Crystal & System & Functional & Remark & Oxygen-17 quadrupolar coupling C_Q [MHz] \\
\hline
amorphous In-Ga mixed oxide with a molar In-to-Ga ratio of 2:1 & O atom (bonded to 3 In and 1 Ga; 3.73 Å from the defect) at interstitial H (charge +1; as a hydroxyl; nearest metals In at 2.5 Å, In at 2.7 Å, Ga at 2.7 Å, In at 2.7 Å and In at 2.9 Å) & HSE06 on r2SCAN geometries & such values missed their lab check; a learned potential made the glass & 2.84 \\
amorphous In-Zn mixed oxide with a molar In-to-Zn ratio of 2:1 & O atom (bonded to 2 In and 2 Zn; 3.16 Å from the defect) at interstitial H (charge -1; as H on metal; nearest metals Zn at 1.7 Å, In at 1.9 Å, Zn at 2.8 Å, Zn at 3.0 Å and Zn at 3.4 Å) & HSE06 on r2SCAN geometries & such values missed their lab check; a learned potential made the glass; usually not the lowest form at this charge; includes a lasting rearrangement of the glass & -1.92 \\